Calculated properties

GGA-PBE run on RhCo2 (P-3m1) finished: atomic volume = 12 Å3/atom
GGA-PBE run on Ru5Nb3MoTi (Pm), under uniaxial strain of +3% in the [100] direction finished: density of electronic states g(E) within roughly 0.2 eV on either side of the Fermi level = 0.748 states/eV per atom, E_strain = 9.772 meV atom⁻¹, applied uniaxial stress (σ > 0 for tension) = 6.498 GPa